Simulation summary

We ran HSE06 on r2SCAN geometries on an In atom (bonded to 5 O and 1 H; to 6 O without the defect; 2.01 Å from the defect) at an O vacancy holding one H (charge +1; as H on metal; the missing O was bonded to 3 In and 1 Zn; nearest metals In at 1.8 Å, In at 2.0 Å, Zn at 2.2 Å, In at 2.4 Å and In at 3.4 Å) in amorphous In-Zn mixed oxide with a molar In-to-Zn ratio of 5:1 (remark: such values missed their lab check, which had only other elements; a learned potential made the glass; includes a lasting rearrangement of the glass) and found that its C_Q(¹¹⁵In) is 303 MHz.
We ran LAK on r2SCAN geometries on an In atom (neighbours O at 2.06, 2.08, 2.08, 2.13 and 2.26 Å; nearest metal In at 3.10 Å; 2.07 Å from the defect) at an O vacancy (charge +2; the missing O was bonded to 2 In and 2 Ga; nearest metals In at 2.1 Å, Ga at 2.2 Å, In at 2.2 Å, Ga at 2.5 Å and Ga at 3.7 Å) in amorphous In-Ga mixed oxide with a molar In-to-Ga ratio of 2:1 (remark: such values missed their lab check, which had only other elements; a learned potential made the glass) and found that its C_Q(¹¹⁵In) is -156 MHz and its ηQ is 0.85.